Compound	Symmetry	Functional	Formation energy [eV atom⁻¹]
CrCoPt2	No. 123	r2SCAN	-0.3
Ba8Mn3N8	C2/m	r2SCAN	-0.8
Y2In2Al	No. 127	r2SCAN	-0.5
Na2AgCaBr5	Cmc21	r2SCAN+rVV10	-1.6
K6InO4	No. 186	r2SCAN	-1.3
Ba3Sr2Al5Sn	P-6m2	r2SCAN	-0.4
Y2Fe3Rh	No. 194	r2SCAN	-0.2
YV2B6	P6/mmm	r2SCAN	-0.6
Sr5ZrTi4O15	No. 166	r2SCAN	-3.5
Sc4AgIn3	No. 123	r2SCAN	-0.5
Nb3Ru5B2	No. 127	r2SCAN	-0.5
LiAu3ZrTe4	No. 215	r2SCAN+rVV10	-0.5